Simulation summary

α-cristobalite SiO2(101) with 4.9 single silanols per nm², Sb atom (in C6H18SbSi2Sn; bonded to 2 Si and Sn) of the adsorbed product of the step O-SnCl* + Sb(SiMe3)3 → O-Sn(Sb(SiMe3)2)* + SiMe3Cl (earlier: SnCl2 binds at O-H and loses Cl as HCl), coverage 0.61 per nm² by HSE06 ΔSCF on r²SCAN+rVV10 geometries (remark: its lab check passed, but had no case like this; its calibration, in a metal, may not carry over; the product may have lower forms) => Sb 3d5/2 core-level binding energy (CLBE, from the surface's pre-adsorption vacuum level, aligned to one measured peak) 532.63 eV
(0001)-oriented α-Al₂O₃ with its surface hydroxylated to 15.3 bridging OH per nm², Sb atom (in C4H10O2Sb; bonded to 2 O, and to O of the surface) of the adsorbed product of the step O-H* + Sb(OEt)3 → O-Sb(OEt)2* + EtOH, surface concentration Γ = 0.73 nm⁻² by r²SCAN ΔSCF on r²SCAN+rVV10 geometries (remark: its lab check passed, but had no case like this; its calibration, in a metal, may not carry over; the product may have lower forms; less sure, as electrons probably drifted into a level that the hole pulls down) => Sb 3d5/2 core-level binding energy (CLBE, from the surface's pre-adsorption vacuum level, aligned to one measured peak) 534.27 eV